Simulation summary

bare tungsten(110), (cyclopentadienyl)tris(dimethylamido)hafnium adsorbed on a full inhibitor layer of pyridine (bound by pyridine → C5H4N* + ½ H2; 4.7 per nm²), A = 1.48 nm² per cell by transition-state theory on r²SCAN+rVV10 (remark: not checked against measurements; with estimated vibrations) → log10 of the rate coefficient for molecular desorption in s⁻¹ at 150 °C 12.0
OH-terminated amorphous SiO2 (4.1 OH nm⁻²), tetrakis(tert-butoxo)hafnium adsorbed on a full inhibitor layer of (dimethylamino)trimethylsilane (bound by SiMe3(NMe2) + H* → SiC3H9* + C2H7N; 2.8 per nm²), A = 1.45 nm² per cell by transition-state theory on ωB97M-V//r²SCAN+rVV10 (remark: not checked against measurements; one patch of a glass that a learned potential made; the slab has a lower form; with estimated vibrations) → log10 of the rate coefficient for molecular desorption in s⁻¹ at 150 °C 11.0, log10 of the rate coefficient for molecular desorption in s⁻¹ at 250 °C 12.9
OH-terminated amorphous Al2O3 (7.2 OH nm⁻²), W(CO)6 adsorbed on a full inhibitor layer of aniline (bound by aniline + OH* → C6H6N* + H2O; 4.5 per nm²), less one molecule per cell,, A = 1.11 nm² per cell by transition-state theory on rev-vdW-DF2//r²SCAN+rVV10 (remark: not checked against measurements; one patch of a glass that a learned potential made; the slab has a lower form; with estimated vibrations) → log10 of the rate coefficient for molecular desorption in s⁻¹ at 150 °C 12.9
a-Si3N4 with an areal density of 4.3 per nm² for NH2 and 4.3 per nm² for NH, tricarbonyl(1,3-cyclohexadiene)ruthenium adsorbed on a full inhibitor layer of acetylacetone (enol) (bound by Hacac + NH2* → C5H7O2* + NH3; 3.4 per nm²), A = 1.16 nm² per cell by transition-state theory on r²SCAN+rVV10 (remark: not checked against measurements; one patch of a glass that a learned potential made; the slab has a lower form; with estimated vibrations) → log10 of the rate coefficient for molecular desorption in s⁻¹ at 150 °C 12.0